Simulation summary

AlPtHo<sub>4</sub> (F-43m, no. 216) by r2SCAN (remark: 4f moments left out) -> magnetic moment 0.00 μB/atom
Sr3RhPt2Sn3 (P-62m) by r2SCAN -> formation energy -0.83 eV/atom
InMnF<sub>3</sub> (Pm-3m, no. 221) by r2SCAN+U -> volume 15.2 Å³/atom
Tl2UO4 (I4/mmm) by r2SCAN -> mean surface energy of the equilibrium shape 0.25 J/m², share of the equilibrium shape on its main form of face 65 %, flatness of the equilibrium shape 4.1, elongation of the equilibrium shape 1, sphericity of the equilibrium shape 0.67, formation energy of a 5 nm particle -2.207 eV per atom